With r²SCAN, we obtain for F2O4Pb2S(0 0 1) in C2/c, monoclinic (8.2 Å film) a valence band maximum below the vacuum level of 6.3 eV. Calculations on the (100) surface of Pd5Au7 in C2/m (12.8 Å film) with PBEsol yield a N(E) within ~0.2 eV of EF of 0.603 states/eV per atom. Calculations on Ba4O5Y in I4, tetragonal with SevenNet-0 (machine-learned potential) yield an average volume per atom of 21 A^3/atom. With HSE12, we obtain for Bi2SSe2(0 1 0) in Pnma, orthorhombic (6.1 Å film) an electron affinity χ of 3.3 eV. With TM, we obtain for AgAuMg2(1 1 0) in Fm-3m, cubic (9.2 Å film) a calculated band gap of 0.0 eV. Calculations on neutral antisite Sc on the Au sublattice in Au4ScZn3 in P4/mmm, tetragonal (32-atom cell, from the pure elements) with r²SCAN yield a formation energy E_f of -0.2 eV. With HSEsol, we obtain for the (100) surface of TiNb7 in I4/mmm (11.5 Å film) (remark: doubtful: it includes the strain energy of another functional's geometry) a surface energy per unit area of 2.4 J m-2. With BEEF-vdW, we obtain for Co2Ir2Ru(0001) in R-3m, rhombohedral (10.5 Å film) (remark: doubtful) a WF of 5.6 eV.